Calculated properties

With r²SCAN+D3(BJ), we obtain for neutral Te_{i} in SbTeCl in P3m1 (27 atoms per supercell) a largest shift of a host atom of 1.515 Å.
With DFT-r2SCAN, we obtain for a neutral B interstitial in ScPt6Al in P4/mmm (32-atom cell) a largest shift of a host atom of 0.140 Å.
With DFT-HSE06, we obtain for a neutral Ca interstitial in Ca2H3Br in P-3m1 (54-atom cell) a largest shift of a host atom of 0.818 Å.
Calculations on neutral Sr_{i} in SrRhAs in P63/mmc (24 atoms per supercell) with DFT-r2SCAN yield a largest shift of a host atom of 1.096 Å.
Calculations on neutral O_{i} in Y6In2CO in Fm-3m (30 atoms per supercell) with DFT-r2SCAN yield a largest shift of a host atom of 0.266 Å.
Calculations on neutral Vac_{V} (14-fold site) in Ti4V9 in R-3m (52 atoms per supercell) with DFT-r2SCAN yield a largest shift of a host atom of 0.668 Å.
Calculations on a neutral U vacancy in Cs2UO4 in Cmmm (28-atom cell) with DFT-PBEsol yield a largest shift of a host atom of 1.288 Å.
Calculations on neutral Pt_{i} in Y2Pt6P in C2/m (36 atoms per supercell) with DFT-r2SCAN yield a largest shift of a host atom of 0.348 Å.
Calculations on neutral S_{i} in Cd3Zn3SSe5 in P1 (24 atoms per supercell) with DFT-HSE06 yield a largest shift of a host atom of 1.384 Å.
Calculations on a neutral Cu interstitial in BaSnF6 in Fm-3m (32-atom cell) with DFT-r2SCAN yield a largest shift of a host atom of 0.007 Å.
With DFT-r2SCAN, we obtain for neutral Ga_{i} in In6GaBi in P4/mmm (32 atoms per supercell) a largest shift of a host atom of 1.293 Å.
Calculations on a neutral Cu interstitial in ScCu6O8 in Fm-3m (60-atom cell) with DFT-r2SCAN yield a largest shift of a host atom of 0.050 Å.